{"compound": "MgTe", "space_group": "R3m, #160", "method": "PET-OMat-S (machine-learned potential)", "K_0 [GPa]": 32}
{"compound": "Cd2Ge3O8", "space_group": "C2/m", "method": "MACE-MPA-0 (machine-learned potential)", "K_0 [GPa]": 137}